wurtzite AlN (P63mc), Sb on N's site, charge +3, spin 3/2, about C3v symmetry, nucleus: Al with 4 N at 1.87 to 1.98 Å, 1 Sb at 2.54 Å and 3 Al at 2.55 Å, 2.54 Å from the atom with the most spin; r2SCAN on HSE06 geometries (remark: the ground state is unsure); ²⁷Al CQ: 7.84 MHz; Voronoi spin population of the atom: 0.036 electrons
HfO2 (Pca21), Al on Hf's site next to F on O's site, charge +1, spin 1/2, on the O site with 3 Hf at a mean 2.10 Å, about C1 symmetry, nucleus: Al with 5 O at 1.88 to 1.98 Å, part of the defect, 1.89 Å from the atom with the most spin; DFT-HSE06 (remark: a lower, rearranged state exists; the electron may be partly the host's own); ²⁷Al CQ: 11.1 MHz; ηQ: 0.11; Voronoi spin population of the atom: -0.012 electrons; PAW-sphere s spin population of the atom: -0.004 electrons; p-orbital spin population in the atom's PAW sphere: -0.005 electrons; d contribution to the site's PAW-sphere spin magnetisation: -0.002 electrons